Simulation summary

GeLi$_{2}$Mn$_{9}$O$_{12}$ (P3m1, no. 156) by r²SCAN+U => ρ 4.21 g cm⁻³, energy relative to competing phases 94 meV per atom
Ag2BiIO6 (R-3) by AFQMC on cohesion (with the RPA's size correction) => atomisation energy per atom calculated with AFQMC 3.14 eV atom⁻¹, correlation share of E$_{coh}$ 75 %
VTc$_{2}$O$_{6}$ (vanadium technetium oxide) (P4$_{2}$/mnm, no. 136) by r²SCAN+U => ρ 5.95 g cm⁻³, energy relative to competing phases -7 meV per atom
CaAgBi intermetallic (F$\bar{4}$3m, no. 216) by r²SCAN+rVV10 => bulk modulus B 52 GPa